When tetragonal La₄Sb₃Te (space group I4/mmm) is calculated with r²SCAN+rVV10, the modulus of rigidity is 34 GPa and the Young's modulus E is 85 GPa.

We ran r2SCAN on TaCuGa2 (space group P4/mmm) and found that its modulus of rigidity is 85 GPa and its Young's modulus E is 218 GPa.

When orthorhombic Er₄GeTe₃ (space group Cmmm) is calculated with r²SCAN+rVV10, the modulus of rigidity is 42 GPa and the Young's modulus E is 106 GPa.

We ran r²SCAN+rVV10 on hexagonal Y₂CSe (space group P6₃/mmc) and found that its modulus of rigidity is 75 GPa and its Young's modulus E is 181 GPa.

We ran r2SCAN on tetragonal PuHgBi₂ (space group P4/nmm) and found that its modulus of rigidity is 17 GPa and its Young's modulus E is 45 GPa.

When cubic Sc₄C₃ (space group I4̄3d) is calculated with r²SCAN+rVV10, the modulus of rigidity is 74 GPa and the Young's modulus E is 185 GPa.

We ran r2SCAN on tetragonal Fe₅Ir₄ (space group I4/mmm) and found that its modulus of rigidity is 96 GPa and its Young's modulus E is 252 GPa.

When tetragonal Ag₃InGa₂Se₆ (space group I4̄) is calculated with r²SCAN+rVV10, the modulus of rigidity is 14 GPa and the Young's modulus E is 38 GPa.

When monoclinic Ni₇FeTa₁₆O₄₈ (space group C2/m) is calculated with r²SCAN+U, the modulus of rigidity is 94 GPa and the Young's modulus E is 246 GPa.

When tetragonal Pt₄Cu₃Al (space group I4/mmm) is calculated with r2SCAN, the modulus of rigidity is 69 GPa and the Young's modulus E is 186 GPa.

We ran r2SCAN on β1-Ni₃Si and found that its modulus of rigidity is 119 GPa and its Young's modulus E is 307 GPa. As measured, it has a Young's modulus of 139.3 GPa.

We ran r2SCAN on hexagonal YPd₂Al (space group P6₃/mmc) and found that its modulus of rigidity is 39 GPa and its Young's modulus E is 105 GPa.